When an In atom (bonded to 5 O at 2.02 to 2.26 Å) in amorphous InGaZnO_x (In/Ga/Zn molar ratio 10/1/1) (quenched structure 4, no defects) is calculated with r²SCAN with semicore states (remark: such values missed their lab check, which had only other elements; a learned potential made the glass), the quadrupole coupling C_Q of ¹¹⁵In is -383 MHz. When polar orthorhombic (Pca21) HfO2 with Zr on 50% of the cation sites, with the dopants filling adjacent cation planes in turn, normal to the polar phase's b axis (stress-free, Hf16Zr16O64 cell, uniform polarization reversal through the tetragonal structure) is calculated with r²SCAN+rVV10 (remark: not checked against measurements), the switching barrier is 62.7 meV per formula unit, the energy of the reversed state relative to the start, with the dopants left in place is 0.0 meV per formula unit and the spontaneous polarization (half the charge switched along c) is 53.6 μC/cm². When an intermediate formed when Rh(CH2CHCH2)3 undergoes gas-phase ligand exchange with BH3 to yield RhH(CH2CHCH2)2 and BH2CH2CHCH2 (2S+1 = 1, both reactant-side and product-side bonds present) is calculated with ωB97X-D3(BJ), the entropy at 298 K and 1 bar relative to the separated reactants is -158.3 J/(mol K), the Rh-B distance (additional bond between the two reactants) is 2.70 Å, the Rh-B Mayer bond order (additional bond between the two reactants) is 0.14 and the total Hirshfeld charge on the first reactant's atoms is 0.33 e. When an O atom (bonded to 2 In and 1 Ga; 3.99 Å from the defect) at an O vacancy holding two H (charge 0; as two H on metals; the missing O was bonded to 1 Ga and 2 Zn; nearest metals Zn at 1.7 Å, Ga at 2.2 Å, Zn at 2.6 Å, Zn at 3.3 Å and Ga at 3.7 Å) in amorphous InGaZnO4 of low density (5.53 g/cm³) is calculated with r²SCAN (remark: not checked against measurements; a learned potential made the glass; includes a lasting rearrangement of the glass; with the core hole its sign may differ), the initial-state O 1s binding-energy shift (relative to its element's mean in the defect-free film) is -0.19 eV and the initial-state O 1s binding-energy shift (relative to the same atom without the defect) is -0.14 eV. We ran GGA-PBEsol on the Σ31 (651)[-111] symmetric tilt grain boundary in bcc Ta (remark: not checked against measurements; may depend on the cell's size) and found that its work of separation is 4.44 J/m². We ran PBE0-D3(BJ)//ωB97X-D3(BJ) on the reactant complex of the gas-phase protolysis Al(N(CH3)2)3 + HCOOH → Al(N(CH3)2)2(HCOO) + HN(CH3)2 (singlet) (remark: not checked against measurements) and found that its enthalpy at 298 K relative to the separated reactants is -29.1 kJ/mol. When Ir single atom + V_S(top) + V_S(bottom), same column, in free-standing 1H-WS2 monolayer is calculated with rev-vdW-DF2 on r²SCAN+rVV10 geometries (remark: not checked against measurements; leaving the opening costs more), the barrier to pass through the sheet from where it lands is 2.34 eV. We ran r²SCAN on wurtzite-type AlN substituted with magnesium on 12.5% of the cation sites and compensating nitrogen vacancies on 4.17% of the nitrogen sites (relaxed lattice parameters and positions (zero stress), one Al42Mg6N46 SQS, no configurational averaging) (remark: the same calculation in HSE06 missed its lab check) and found that its computed band gap (counting any defect levels) is 1.29 eV. When the La_Mo defect in molybdenite (moly disulfide) (P6_3/mmc, hexagonal) is calculated with HSE, the distance from the La atom to its nearest neighbour, S (charge 0) is 2.68 Å, the displacement of the La atom from the lattice site (charge 0) is 0.01 Å, the distance from the La atom to its nearest neighbour, S (charge -1) is 2.68 Å, the displacement of the La atom from the lattice site (charge -1) is 0.01 Å, the distance from the La atom to its nearest neighbour, S (charge -2) is 2.68 Å and the displacement of the La atom from the lattice site (charge -2) is 0.02 Å. We ran DD-RSH-CAM on the C_Zr defect in ordered Hf0.5Zr0.5O2 (P2_1, monoclinic) (ordered alloy) (remark: the carriers may be the host's own; a charge may not be stable) and found that its highest stable charge is 4 e and its lowest stable charge is -4 e. We ran r²SCAN+rVV10 on polar o-ZrO2 with 6.25% of the cations replaced by La and 1.56% of the O sites left vacant as compensation ((111) film, +2% biaxial strain, Zr30La2O63 SQS cell, single domain, axis 1 = long axis, axis 3 ∥ P (fluorite reference)) (remark: not checked against measurements) and found that its elastic constant C11 is 264 GPa, its elastic constant C22 is 332 GPa, its elastic constant C33 is 340 GPa, its elastic constant C23 is 106 GPa, its elastic constant C13 is 74 GPa and its elastic constant C12 is 89 GPa. When hydrolysis of Si(OH)3–NHCH3 (a cluster mimicking SiCN) at the Si–N bond promoted by H3PO4(aq) (1 M etchant, 3 more waters treated explicitly, associative channel) is calculated with r²SCAN-D4/SMD//B3LYP-D4 (remark: this method missed its lab check; in ωB97M-V/SMD it lies below a neighboring minimum, so is no barrier from that side), the Gibbs energy of the second transition state relative to the separated reactants (H transfer, 25 °C) is -28.1 kJ/mol.